At the r2SCAN meta-GGA level, LaCuS2 [P3m1] (+0.75% shear strain between [0001] and [1-100]) shows an E_strain of 0.086 meV/atom and a shear stress of 0.164 GPa. According to DFT (PBEsol), W5Nb3 [I-4m2, tetragonal] has a density of electronic states g(E) within roughly 0.2 eV on either side of the Fermi level of 0.457 states/eV per atom, a shear modulus (VRH average) of 113.4 GPa, a VRH Young's modulus of 298.5 GPa, a single-crystal elastic constant C11 of 412.7 GPa, a single-crystal elastic constant C12 of 219.3 GPa and a single-crystal elastic constant C13 of 177.2 GPa. According to PBEsol on HSE06 bands with spin–orbit coupling, Zn2GeSiN4 [I-4] (-3% biaxial strain in the (001) plane) has a direction-averaged μe at 300 K of 702.0 cm2/V·s, an electron mobility (strain-plane average, 300 K) of 690.9 cm2/V·s and a 300 K electron mobility, perpendicular to the plane of strain of 724.2 cm2/V·s. According to SevenNet-l3i5 (machine-learned potential), HZnOF [Pnma, orthorhombic] has a lowest optical phonon frequency at Γ (imaginary shown as negative) of 65.20 cm^-1. At the DFT (PBEsol) level, AlB2-type CrB2 (+0.75% biaxial strain in the (11-20) plane) shows a total magnetic moment per atom of 0.22 μB/atom. According to r2SCAN meta-GGA, Pt5Rh [C2/m, monoclinic] (+3.6% uniaxial strain along [100], other dimensions held) has a nearest-neighbor distance averaged over all atoms of 2.755 Å, a distance from platinum to the closest atom in its first coordination shell of 2.747 Å and a largest Pt–ligand distance in the first coordination shell of 2.871 Å. At the r2SCAN meta-GGA level, Rb4HI3 [Cmmm, orthorhombic] shows a largest normal-mode wavenumber at the simulation cell's Brillouin-zone center of 361.8 cm^-1. At the r2SCAN meta-GGA level, Sc2BiSbO8 [Cmmm] shows a B0 of 179 GPa.